Computed values

[r2SCAN] SnGeSe2 (P3m1), neutral Se vacancy (site 3 of 6), 36-atom cell, from the pure elements: formation energy = 2.20 eV
[PBEsol] triclinic hafnium tantalum carbide (Hf5Ta2C7) (P-1), neutral vacant C site (next to 3 Hf and 3 Ta), 28-site supercell, all Δμ = 0 relative to the elemental phases (remark: doubtful: it relaxed to a cell whose proportions differ from the given one's by over 8%): formation energy = 1.15 eV